First-principles data

| crystal | space group | method | bulk modulus B [GPa] |
|---|---|---|---|
| La6Nb5SiO24 | P-1 | r2SCAN | 115 |
| monoclinic Ir3Co2 | C2/m | r2SCAN | 276 |
| hexagonal GaCo3Hf2 | P63/mmc | r2SCAN | 154 |
| tetragonal MoVHf2Si2 | P-4m2 | r2SCAN | 181 |
| monoclinic Be3TeSe2 | Cc | r²SCAN+rVV10 | 73 |
| monoclinic RhSiAsP | P21 | r2SCAN | 142 |
| rhombohedral Mn4Co3O14 | R3 | r²SCAN+U+rVV10 | 80 |
| orthorhombic SnAu2BaSe4 | Pban | r2SCAN | 25 |
| Fe6CoGe | R-3m | r2SCAN | 169 |
| cubic FeNbAs | F-43m | r2SCAN | 202 |
| cubic Ir2Ag2O7 | Fd-3m | r2SCAN | 179 |
| Han purple (BaCuSi2O6) | I4/mmm | r2SCAN | 86 |
| Ba2La2Bi3 | I213 | r²SCAN+rVV10 | 40 |
| triclinic MnLi15PO7 | P1 | r2SCAN | 48 |
| hexagonal ordered Hf0.5Ti0.5WC2 | P63mc | r2SCAN | 322 |
| hexagonal BeSrGe | P63/mmc | r2SCAN | 57 |
| cubic Ga3Mo2Li | P4132 | r2SCAN | 160 |
| tetragonal MgCuLiSiS4 | I-4 | r2SCAN | 60 |
| monoclinic Sn9PbO20 | P2/m | r²SCAN+rVV10 | 206 |
| rhombohedral Pa3TlO8 | R-3m | PBEsol | 113 |
| Zr15WO9N16 | R3 | r2SCAN | 179 |
| cubic ZnNiAs | F-43m | r2SCAN | 115 |
| orthorhombic AlFe4B6 | Cmmm | r2SCAN | 180 |
| monoclinic LiSbSeS | Cc | r²SCAN+rVV10 | 27 |
| FeAl6Ge4S12 | I-43m | r²SCAN+rVV10 | 68 |
| tetragonal In2ZnSiP4 | I-4 | r²SCAN+rVV10 | 82 |
| rhombohedral Co2NaSi4 | R-3m | r2SCAN | 65 |
| monoclinic SnRhBr5 | P21 | r2SCAN | 7 |
| cubic Li2NaSb | Fm-3m | r2SCAN | 31 |
| rhombohedral In31GdO48 | R-3 | r2SCAN | 168 |
| orthorhombic VLa3O7 | Pnma | r2SCAN | 101 |
| rhombohedral Al2NiGeO6 | R3 | r²SCAN+U | 238 |